DFT results

Within r²SCAN+rVV10, wurtzite Zn0.67Mg0.33O with cerium substituted on 2.08% of cation sites and a compensating cation-vacancy concentration of 2.08% of cation sites (stress-free, one quasi-random Zn30Mg16CeO48 cell) (remark: not checked against measurements) is found to have an electromechanical coupling kt² of 14.1 %. Within DFT (r2SCAN), Al2O3 (R-3c) (corundum-type structure, in tension along [0001], other stresses relaxed) is found to have a Young's modulus (at small strain) of 465 GPa. a pair of neutral Ca and La atoms in vacuum (lowest electronic state found, classical scattering by the repulsive part of the potential, Ca striking La at rest, by laboratory energy) was studied in scalar-relativistic r²SCAN (remark: not checked against measurements), where its nuclear stopping cross section (at 129 eV) equals 216 eV Å², its nuclear stopping cross section (at 387 eV) equals 388 eV Å², its nuclear stopping cross section (at 1289 eV) equals 653 eV Å² and its nuclear stopping cross section (at 3866 eV) equals 993 eV Å². acetic acid adsorbed on bare anatase TiO2(101) (coverage 0.86 per nm², intact) was studied in r²SCAN+rVV10, where its adsorption energy (negative if bound) equals -1.37 eV.